First-principles data

atomic N adsorbed on GaN(0001), with NH2 on three in four of the top Ga atoms and NH3 on the rest, coverage 0.95 per nm², reacted: N2H2 (with NH2 from the surface, on Ga) by r²SCAN+rVV10 (remark: not checked against measurements; the slab has an unscreened polarization field; other products may be lower) => adsorption energy with surface reaction, referenced to the gas-phase molecule (exothermic negative) -2.47 eV
HCl on amorphous Ta2O5 with 4.7 OH/nm², coverage 0.79 per nm², reacted: split into Cl (on Ta) and H (on O), 1 Cl-H bond opened by HSE06-D3//r²SCAN+rVV10 (remark: not checked against measurements; one small patch, and a learned potential made the glass; the surface is metastable, as it has a lower form; other products may be lower) => adsorption energy with surface reaction, referenced to the gas-phase molecule (exothermic negative) -1.39 eV
H2O2 on Si0.5Ge0.5(100)-(2×1):H, one H on every dimer atom, coverage 0.82 per nm², reacted: split into 2 × OH (on Si), 1 O-O bond opened by HSE06-D3//r²SCAN+rVV10 (remark: not checked against measurements; one random arrangement of the alloy; other products may be lower) => adsorption energy with surface reaction, referenced to the gas-phase molecule (exothermic negative) -5.18 eV
CF3 on the bare p(2×2)-reconstructed Si(100) surface with buckled dimers, coverage 0.85 per nm², reacted: split into CF2 (on Si) and F (on Si), 1 C-F bond opened by rev-vdW-DF2//r²SCAN+rVV10 (remark: the same calculation in r2SCAN+rVV10 missed its lab check; other products may be lower) => adsorption energy with surface reaction, referenced to the gas-phase molecule (exothermic negative) -3.91 eV
HCl adsorption on fluorinated bixbyite Y2O3(111), bridging F coverage 3.1 nm⁻², coverage 0.52 per nm², reacted: split into Cl (on Y) and H (on O), 1 Cl-H bond opened by ωB97M-V//r²SCAN+rVV10 (remark: not checked against measurements; other products may be lower) => adsorption energy with surface reaction, referenced to the gas-phase molecule (exothermic negative) -2.80 eV
hexafluoroacetylacetone (enol) adsorbed on AlN(0001), with NH2 on three in four of the top Al atoms and NH3 on the rest, coverage 1.00 per nm², reacted: split into C5HO2F6 (unbound) and H (on N), 1 O-H bond opened by RPBE-D3//r²SCAN+rVV10 (remark: not checked against measurements; the slab has an unscreened polarization field; other products may be lower) => adsorption energy with surface reaction, referenced to the gas-phase molecule (exothermic negative) -1.32 eV
acetone adsorbed on dried amorphous SiO2, with strained, exposed Si and 1.4 free OH per nm², coverage 0.69 per nm², reacted: its O on 1 Si, 1 of its C on 1 O, inserted into a surface bond, and in the surface 1 Si-O bond opened by rev-vdW-DF2//r²SCAN+rVV10 (remark: the same calculation in r2SCAN+rVV10 missed its lab check; one small patch, and a learned potential made the glass; the surface is metastable, as it has a lower form; other products may be lower) => adsorption energy with surface reaction, referenced to the gas-phase molecule (exothermic negative) -2.01 eV
SiMeCl3 adsorbed on hydroxylated monoclinic HfO2(-111), with 2.3 terminal OH and 2.3 bridging OH per nm², coverage 0.76 per nm², reacted: split into SiCH3Cl2 (on Hf and O) and Cl (on Hf), 1 Si-Cl bond opened by ωB97M-V//r²SCAN+rVV10 (remark: not checked against measurements; other products may be lower) => adsorption energy with surface reaction, referenced to the gas-phase molecule (exothermic negative) -2.56 eV
CF2 adsorption on fluorinated bixbyite In2O3(111), bridging F coverage 3.4 nm⁻², coverage 0.56 per nm², reacted: split into CF (on O) and F (on In), 1 C-F bond opened by rev-vdW-DF2//r²SCAN+rVV10 (remark: not checked against measurements; electrons probably enter the slab's conduction band, so it's sensitive to the cell and method; other products may be lower) => adsorption energy with surface reaction, referenced to the gas-phase molecule (exothermic negative) -3.06 eV
HBr adsorbed on W(110)-(2×1)-O with 0.5 ML O in threefold hollows, coverage 0.88 per nm², reacted: split into Br (on W) and H (on W), 1 Br-H bond opened by rev-vdW-DF2 (remark: not checked against measurements; other products may be lower) => adsorption energy with surface reaction, referenced to the gas-phase molecule (exothermic negative) -2.09 eV
HfI4 adsorbed on amorphous Si3N4 with 4.3 NH2 and 4.3 NH per nm², coverage 0.86 per nm², reacted: split into HfI3 (on N) and I (on Si), 1 Hf-I bond opened by r²SCAN+rVV10 (remark: not checked against measurements; one small patch, and a learned potential made the glass; the surface is metastable, as it has a lower form; other products may be lower) => adsorption energy with surface reaction, referenced to the gas-phase molecule (exothermic negative) -2.18 eV
adsorbed ClF on bare Cu(111), coverage 1.14 per nm², reacted: split into F (on Cu) and Cl (on Cu), 1 Cl-F bond opened by rev-vdW-DF2 (remark: the same calculation in r2SCAN+rVV10 missed its lab check) => adsorption energy with surface reaction, referenced to the gas-phase molecule (exothermic negative) -4.28 eV
InMe3 adsorbed on bare wurtzite ZnO(10-10), coverage 0.75 per nm², reacted: split into InC2H6 (on O) and CH3 (on Zn), 1 In-C bond opened by r²SCAN+rVV10 (remark: not checked against measurements; other products may be lower) => adsorption energy with surface reaction, referenced to the gas-phase molecule (exothermic negative) -2.08 eV
OH(ads) on TiN(111) with oxygen termination (1 ML, next nitrogen sites) and an H:O ratio of 1:3 in the terminating layer, H being bound to O, coverage 1.08 per nm², reacted: split into O (on Ti) and OH2 (with OH from the surface, unbound), 1 O-H bond opened by rev-vdW-DF2 (remark: not checked against measurements; an idealized termination; other products may be lower) => adsorption energy with surface reaction, referenced to the gas-phase molecule (exothermic negative) -3.85 eV
H2S adsorbed on the bare (111) surface of Ge in a (2×2) adatom plus rest-atom reconstruction, coverage 0.60 per nm², reacted: split into SH (on Ge) and H (on Ge), 1 S-H bond opened by HSE06-D3//r²SCAN+rVV10 (remark: the same calculation in r2SCAN+rVV10 missed its lab check; other products may be lower) => adsorption energy with surface reaction, referenced to the gas-phase molecule (exothermic negative) -1.93 eV
SiH3 adsorbed on the Ir(111)(2×2)-O surface with O in fcc hollows at 1/4 ML, coverage 0.98 per nm², reacted: split into Si (on Ir and O), OH (with O from the surface, unbound) and 2 × H (on Ir), 3 Si-H bonds opened by vdW-DF2 (remark: not checked against measurements; other products may be lower) => adsorption energy with surface reaction, referenced to the gas-phase molecule (exothermic negative) -4.36 eV
PH3 adsorbed on the Ru(0001)(2×2)-O surface with O in hcp hollows at 1/4 ML, coverage 0.99 per nm², reacted: split into PH2 (on Ru) and H (on Ru), 1 P-H bond opened by r²SCAN+rVV10 (remark: not checked against measurements; other products may be lower) => adsorption energy with surface reaction, referenced to the gas-phase molecule (exothermic negative) -2.10 eV
SiMe3Cl adsorbed on fluorinated β-Ga2O3(010), with 2.9 terminal F and 8.7 bridging F per nm², coverage 0.73 per nm², reacted: split into SiC3H9 (on F) and Cl (on Ga), 1 Si-Cl bond opened by HSE06-D3//r²SCAN+rVV10 (remark: not checked against measurements; the surface is metastable, as it has a lower form; other products may be lower) => adsorption energy with surface reaction, referenced to the gas-phase molecule (exothermic negative) -1.93 eV
SiH2I2 adsorbed on the clean anatase TiO2(101) surface, coverage 0.86 per nm², reacted: split into SiH2I (on O and Ti) and I (on Ti), 1 I-Si bond opened by ωB97M-V//r²SCAN+rVV10 (remark: not checked against measurements; other products may be lower) => adsorption energy with surface reaction, referenced to the gas-phase molecule (exothermic negative) -1.67 eV
HfCl4 on an a-Al2O3 slab with a surface density of 7.2 F per nm², coverage 0.90 per nm², reacted: split into HfCl3 (on F and O) and Cl (on Al), 1 Hf-Cl bond opened by ωB97M-V//r²SCAN+rVV10 (remark: not checked against measurements; one small patch, and a learned potential made the glass; the surface is metastable, as it has a lower form; other products may be lower) => adsorption energy with surface reaction, referenced to the gas-phase molecule (exothermic negative) -1.95 eV
SiMe3Cl adsorbed on bare θ-TaN(0001), ending in Ta, coverage 1.12 per nm², reacted: split into SiC2H6 (on Ta), CH3 (on Ta) and Cl (on Ta), 1 Si-C and 1 Si-Cl bonds opened by rev-vdW-DF2 (remark: the same calculation in r2SCAN+rVV10 missed its lab check; the surface is metastable, as it has a lower form; other products may be lower) => adsorption energy with surface reaction, referenced to the gas-phase molecule (exothermic negative) -3.40 eV
Ta(NMe2)5 adsorbed on Mo(110), with half a layer of O in threefold hollows (2×1), coverage 0.89 per nm², reacted: split into TaC8H24N4 (on Mo and O) and C2H6N (on Mo), 1 Ta-N bond opened by r²SCAN+rVV10 (remark: not checked against measurements; other products may be lower) => adsorption energy with surface reaction, referenced to the gas-phase molecule (exothermic negative) -2.40 eV
O3 on the bare InP(110) surface, coverage 0.68 per nm², reacted: split into 3 × O (on In and P), 2 O-O bonds opened by HSE06-D3//r²SCAN+rVV10 (remark: the same calculation in r2SCAN+rVV10 missed its lab check; other products may be lower) => adsorption energy with surface reaction, referenced to the gas-phase molecule (exothermic negative) -9.73 eV
XeF2 on the bare Cu2O(111) surface, coverage 0.81 per nm², reacted: split into Xe (on Cu) and 2 × F (on Cu), 2 Xe-F bonds opened by rev-vdW-DF2//r²SCAN+rVV10 (remark: not checked against measurements; the gap nearly closes, so it's sensitive to the cell and method; distant slab atoms move, so it may depend on the cell's size; the surface is metastable, as it has a lower form) => adsorption energy with surface reaction, referenced to the gas-phase molecule (exothermic negative) -4.61 eV